Simulation summary

Crystal	Symmetry	System	Functional	Remark	a_iso(¹¹⁹Sn) [MHz]	¹¹⁹Sn dipolar hyperfine coupling T (A∥ = a_iso + 2T) [MHz]
rutile SnO₂	P4₂/mnm	Ga(Sn), charge +1, spin 1, about C2v symmetry, nucleus: Sn with 6 O at 2.05 to 2.09 Å, 3.57 Å from the atom with the most spin, mean of 4 alike	PBEsol on HSE06 geometries	not a gapped ground state in this method; the isotropic part lacks core polarization	22.5	-0.47